Computed values

We ran PBE+D4 on the (001) surface of stishovite (SiO2) in P42/mnm (5.4 Å film) and found that its surface formation energy is 1.45 J/m². Measurements on SiO2 (amorphous) find a mean surface energy of 0.259 J/m² (296 K, surface in air, HF solution calorimetry).

We ran MACE-MPA-0+D3(BJ) (machine-learned potential) on the InGaAlAs3(11-20) surface in No. 156 (4.2 Å thick film) and found that its surface formation energy is 0.69 J/m².